At the HSE06 hybrid DFT level, Tl substituting for Al (5-fold site) in CaZn2Al2 in Cmme (1 in 12) shows a density of states within about 0.4 eV of the Fermi level of 0.304 states/eV per atom.
According to DFT (PBEsol), TlLa<sub>3</sub>C in Pm-3m has a density of states within about 0.4 eV of the Fermi level of 0.759 states/eV per atom.